DFT results

With LDA+U, we obtain for CdCl2-type CoCl₂ (remark: doubtful) an electron effective mass m* of 2.12 mₑ. Calculations on InAl2N2As (Imm2) with DFT (PBEsol) yield a crystal density of 4.934 g/cc, a mean nearest-neighbour distance of 2.051 Å, an a-axis lattice constant of 3.373 Å, a unit cell dimension b of 3.619 Å, a c-axis length of 14.99 Å and an average distance from the N site to its 4 nearest neighbors of 2.015 Å.